{"compound": "Hf2Zr2S5Se3", "space_group": "P3m1", "system": "neutral S vacancy (site 2 of 5), 36-atom cell", "method": "rVV10", "remark": "doubtful", "M_tot per cell [μB]": 0.113, "maximum local spin moment [μB]": 0.013}
{"compound": "theta-aluminum oxide", "space_group": "C2/m", "system": "substitutional Ge impurity at the Al site (4-fold site), on 1 of 24 sublattice sites", "method": "LDA", "M_tot per cell [μB]": 1, "maximum local spin moment [μB]": 0.157}
{"compound": "rhombohedral Li2PdTeO6", "space_group": "R3", "system": "substitutional As impurity at the Te site, on 1 of 4 sublattice sites", "method": "r²SCAN", "M_tot per cell [μB]": 1, "maximum local spin moment [μB]": 0.092}
{"compound": "Fr2NaRhF6", "space_group": "Fm-3m", "system": "S substituting for F, 1 in 18", "method": "PBEsol", "remark": "doubtful", "M_tot per cell [μB]": 0.333, "maximum local spin moment [μB]": 0.151}
{"compound": "rhombohedral InGaZnO4 (IGZO)", "space_group": "R3m", "system": "substitutional Rh impurity at the Zn site, on 1 of 7 sublattice sites", "method": "r²SCAN", "remark": "doubtful: the moment doesn't fit the electron count, so bands are partly filled on this k-mesh", "M_tot per cell [μB]": 1.222, "maximum local spin moment [μB]": 0.867}
{"compound": "C40 chromium disilicide", "space_group": "P6_222", "system": "substitutional Cu impurity at the Si site, on 1 of 18 sublattice sites", "method": "TM", "remark": "doubtful: the moment doesn't fit the electron count, so bands are partly filled on this k-mesh", "M_tot per cell [μB]": 2.554, "maximum local spin moment [μB]": 0.473}
{"compound": "triclinic Y3MnAlPS6", "space_group": "P1", "system": "large pair separation", "method": "r²SCAN", "remark": "not the ground state", "M_tot per cell [μB]": 8, "maximum local spin moment [μB]": 3.835, "defect–defect interaction energy (negative if attractive) [eV]": -0.117}
{"compound": "Ag2ZnSiS4", "space_group": "Pc", "system": "In substituting for Zn, 1 in 4", "method": "rev-vdW-DF2", "M_tot per cell [μB]": 0.912, "maximum local spin moment [μB]": 0.218}
{"compound": "Sn3GeSi8", "space_group": "P3m1", "system": "neutral Si vacancy (site 3 of 8), 48-atom cell", "method": "r²SCAN", "remark": "doubtful", "M_tot per cell [μB]": 0.222, "maximum local spin moment [μB]": 0.071}
{"compound": "Zn2TiO4", "space_group": "P4322", "system": "Fe substituting for Zn (4-fold site), 1 in 8", "method": "r²SCAN", "M_tot per cell [μB]": 4, "maximum local spin moment [μB]": 3.446}
{"compound": "tetragonal KHBr2", "space_group": "I4/mcm", "system": "substitutional Se impurity at the Br site, on 1 of 16 sublattice sites", "method": "TASK", "M_tot per cell [μB]": 1, "maximum local spin moment [μB]": 0.566}
{"compound": "trigonal SrMnCr2O8", "space_group": "P-3", "system": "substitutional W impurity at the Cr site, on 1 of 6 sublattice sites", "method": "PBEsol+SOC", "remark": "not the ground state", "M_tot per cell [μB]": 14.99, "maximum local spin moment [μB]": 4.157, "largest orbital moment magnitude on any atom [μB]": 0.009}
{"compound": "chalcopyrite zinc germanium arsenide", "system": "substitutional Ta impurity at the Ge site, Ta doping level: 6.25%", "method": "PBEsol", "remark": "doubtful: the moment doesn't fit the electron count, so bands are partly filled on this k-mesh", "M_tot per cell [μB]": 0.751, "maximum local spin moment [μB]": 0.330}
{"compound": "Ga2TaSbO8", "space_group": "Cmmm", "system": "Sn substituting for Ga, 1 in 8", "method": "r²SCAN", "remark": "doubtful: the moment doesn't fit the electron count, so bands are partly filled on this k-mesh", "M_tot per cell [μB]": 0.556, "maximum local spin moment [μB]": 0.057}
{"compound": "tetragonal Rb2CuF5", "space_group": "P4/mmm", "system": "neutral Rb vacancy, periodic cell with 32 atoms", "method": "r²SCAN", "remark": "doubtful", "M_tot per cell [μB]": 0.006, "maximum local spin moment [μB]": 1.006}
{"compound": "cubic Cs2MnBr6", "space_group": "Fm-3m", "system": "substitutional Bi impurity at the Mn site, on 1 of 4 sublattice sites", "method": "PBEsol", "remark": "doubtful: the moment doesn't fit the electron count, so bands are partly filled on this k-mesh", "M_tot per cell [μB]": 9.784, "maximum local spin moment [μB]": 2.959}
{"compound": "rhombohedral MgZnGa4O8", "space_group": "R3m", "system": "substitutional Cd impurity at the Ga site (4-fold site), on 1 of 16 sublattice sites", "method": "LDA", "remark": "doubtful", "M_tot per cell [μB]": 0.366, "maximum local spin moment [μB]": 0.013}
{"compound": "trigonal RbFeGaF6", "space_group": "P312", "system": "neutral Rb interstitial, periodic cell with 27 atoms", "method": "r²SCAN", "M_tot per cell [μB]": 11.07, "maximum local spin moment [μB]": 3.442}
{"compound": "monoclinic HfAsO4F", "space_group": "C2/m", "system": "neutral As vacancy, periodic cell with 28 atoms", "method": "r²SCAN", "M_tot per cell [μB]": 1, "maximum local spin moment [μB]": 0.821}
{"compound": "BaWO4", "space_group": "C2/c", "system": "Zn substituting for W, 1 in 4", "method": "mBEEF", "M_tot per cell [μB]": 4, "maximum local spin moment [μB]": 0.777}
{"compound": "orthorhombic YSc2In3N6", "space_group": "Pmm2", "system": "neutral In vacancy (site 3 of 3), periodic cell with 24 atoms", "method": "LDA", "remark": "doubtful", "M_tot per cell [μB]": 0.162, "maximum local spin moment [μB]": 0.022}
{"compound": "2H-BaNiO3", "space_group": "P63/mmc", "system": "Se substituting for Ni, 1 in 6", "method": "SCAN+rVV10", "M_tot per cell [μB]": 2, "maximum local spin moment [μB]": 0.846}
{"compound": "rhombohedral SrPuO4", "space_group": "R-3m", "system": "substitutional Ta impurity at the Pu site, on 1 of 4 sublattice sites", "method": "PBEsol+U", "M_tot per cell [μB]": 5, "maximum local spin moment [μB]": 2.582}
{"compound": "orthorhombic SrFeGa4", "space_group": "Pmma", "system": "substitutional Al impurity at the Ga site (4-fold site), on 1 of 16 sublattice sites", "method": "r²SCAN+rVV10", "remark": "doubtful: a label or description may not fit the structure that was computed", "M_tot per cell [μB]": 6.22}